First-principles data

We ran HSE06 hybrid DFT on interstitial O near the interface of SiO2 on the polar faces of 4H-SiC (model 3) (5.6 Å into the 4H-SiC from interface 1, the Si face, (0001), of 4H-SiC against SiO2, bonded to 1 C + 2 Si at charge +2, bonded to 4 Si at charge -2) (remark: one site in one model; its depth differs with its charge) and found that its M_tot (spin) for charge state +2 is 0.00 μB, its shortest interatomic distance from the O atom to a bonded neighbour, C, charge state +2 is 1.320 Å and its IAO partial charge on O (charge state +2) is -0.50 e.
We ran HSE06 hybrid DFT on a near-interface Ge dangling bond with three Ge back-bonds at GeO2/Ge(110) (at a depth of 0.9 Å in the Ge from interface 1) (remark: one site in one model) and found that its M_tot (spin) for charge state 0 is 1 μB, its d(Ge–Ge), shortest bond of the Ge atom, q = 0 is 2.426 Å, its IAO partial charge on Ge (charge state 0) is 0.02 e and its largest atomic Hirshfeld spin population, on Ge, charge state 0 is 0.52 μB.
We ran HSE06 hybrid DFT on interstitial O near the a-Al2O3/a-SiO2 interface (2.6 Å from interface 1 in the amorphous Al2O3 layer, with 1 Al and 1 Si nearest neighbors at charge +1 versus 1 Al and 1 Si at charge -2) (remark: one site in one model; the defect moves or rebonds away from this site; its depth differs with its charge) and found that its M_tot (spin) for charge state -1 is 1 μB, its shortest interatomic distance from the O atom to a bonded neighbour, Si, charge state -1 is 1.585 Å, its IAO partial charge on O (charge state -1) is -0.90 e and its largest atomic Hirshfeld spin population, on O, charge state -1 is 0.61 μB.
When hydrogen at an interstitial site near the junction of orthorhombic-phase HfO2(100) and amorphous SiO2 (3.5 Å on the HfO2 (orthorhombic) side of interface 1, bonded to 1 oxygen at charge +1 but to 3 hafnium at charge -1) is calculated with HSE06 hybrid DFT (remark: one site in one model), the M_tot (spin) for charge state +1 is 0.00 μB, the shortest interatomic distance from the H atom to a bonded neighbour, O, charge state +1 is 0.970 Å and the IAO partial charge on H (charge state +1) is 0.36 e.
We ran HSE06+D3(BJ) on a Se vacancy with added NH near the interface of amorphous HfO2 on monolayer WSe2 (located in the single layer of WSe2, 1.6 Å off interface #1) (remark: one site in one model; the passivant doesn't stay bonded at the defect) and found that its M_tot (spin) for charge state -2 is 0.00 μB.
When one B atom on free-standing monolayer 1H-MoS2 with two S vacancies, one in each face and as close as they can be (at the maximum of the minimum-energy path through the sheet) is calculated with rev-vdW-DF2 on r²SCAN+rVV10 geometries (remark: bonds of the sheet break open), the net spin moment is 1 μB.
We ran HSE06 hybrid DFT on V_O–2H complex near the interface of a-ZrO2 on a-Al2O3 (at a depth of 0.1 Å in amorphous Al2O3 from interface 1) (remark: one site in one model; the passivant doesn't stay bonded at the defect; the defect moves or rebonds away from this site; its depth differs with its charge) and found that its M_tot (spin) for charge state +4 is 0.00 μB.
We ran HSE06 hybrid DFT on Si_S defect in a free-standing 1T-ZrS2 monolayer (remark: a carrier spreads over the cell; such sites, shapes and spins missed their lab check) and found that its total spin magnetisation (q = +1) is 1 μB, its nearest-neighbour Si–S distance in charge state +1 is 2.30 Å, its vertical distance of Si above the outermost atomic plane, charge +1 is 0.62 Å and its net atomic charge of Si from Bader analysis, charge state +1 is 0.61 e.
We ran HSE06 hybrid DFT on an N dangling bond (backed by two Si) with S in place of the N near the interface of nitrided SiO2 on Si(110) (at a depth of 0.2 Å in the Si from interface 2) (remark: one site in one model) and found that its M_tot (spin) for charge state 0 is 0.00 μB, its shortest interatomic distance from the S atom to a bonded neighbour, Si, charge state 0 is 2.088 Å and its IAO partial charge on S (charge state 0) is -0.39 e.
We ran HSE06+D3(BJ) on sulfur on the oxygen site near the a-HfO2/1L-WS2 interface (z = 6.0 Å into a-HfO2 (z = 0 at interface 1), bonding neighbors: 3 Hf) (remark: one site in one model) and found that its M_tot (spin) for charge state 0 is 0.00 μB, its shortest interatomic distance from the S atom to a bonded neighbour, Hf, charge state 0 is 2.439 Å and its IAO partial charge on S (charge state 0) is -0.41 e.
We ran HSE06 hybrid DFT on a Ga vacancy near the interface of Si3N4 on the polar faces of Al0.25Ga0.75N (interface 1, metal-polar (0001) surface of Al0.25Ga0.75N adjoining Si3N4: site 5.8 Å within Al0.25Ga0.75N, bonded to 4 N) (remark: one site in one model; the defect moves or rebonds away from this site) and found that its M_tot (spin) for charge state +4 is 1 μB, its shortest N···N separation across the vacancy, charge state +4 is 1.27 Å and its largest atomic Hirshfeld spin population, on N, charge state +4 is 0.74 μB.
When one Ne atom on free-standing monolayer 1H-MoS2 with two neighbouring S vacancies in the upper face (at its physisorption minimum on the upper side) is calculated with r²SCAN+rVV10, the net spin moment is 0.00 μB.
When an N vacancy complexed with added chlorine near the interface of a Si3N4 film with its Si(001) substrate (at a depth of 0.1 Å in the Si from interface 1) is calculated with HSE06 hybrid DFT (remark: one site in one model), the M_tot (spin) for charge state +2 is 0.00 μB, the shortest interatomic distance from the Cl atom to a bonded neighbour, Si, charge state +2 is 2.228 Å and the IAO partial charge on Cl (charge state +2) is -0.17 e.
When interstitial oxygen near the interface of SiO2 with Si0.5Ge0.5(001) pseudomorphically strained to Si (z = 2.4 Å into a-SiO2 (z = 0 at interface 1), nearest bonded atoms 2 Si at q = 0 and 2 Si at q = -2) is calculated with HSE06 hybrid DFT (remark: one site in one model; the defect moves or rebonds away from this site; its depth differs with its charge), the M_tot (spin) for charge state -1 is 1 μB, the shortest interatomic distance from the O atom to a bonded neighbour, Si, charge state -1 is 1.579 Å, the IAO partial charge on O (charge state -1) is -0.90 e and the largest atomic Hirshfeld spin population, on O, charge state -1 is 0.81 μB.
When one B atom on free-standing monolayer h-BN with a 21.8° tilt boundary of pentagons and heptagons, with B-B bonds (landing site on approach from the lower side, the relaxed defect's two faces being inequivalent (one labelled upper)) is calculated with RPBE-D3(0) on r²SCAN+rVV10 geometries (remark: bonds of the sheet break open), the net spin moment is 1 μB.
We ran HSE06 hybrid DFT on the Mn_W+O_Se complex, two substituents on neighbouring sites, in isolated free-standing monolayer 2H-WSe2 (remark: the spin is unsure; may be a broken-symmetry spin state; such sites, shapes and spins missed their lab check) and found that its total spin magnetisation (q = +1) is 0.0 μB.